Calculations on NiPdIn2 [Fm-3m] with r²SCAN yield an imaginary part of the dielectric constant due to interband transitions at 3 eV of 8.3 and an imaginary part of the dielectric constant due to interband transitions at 5 eV of 7.6.
With r²SCAN, we obtain for Ba2Rh2Ir3B4 [Fmmm] an imaginary part of the dielectric constant due to interband transitions at 3 eV of 11 and an imaginary part of the dielectric constant due to interband transitions at 5 eV of 8.8.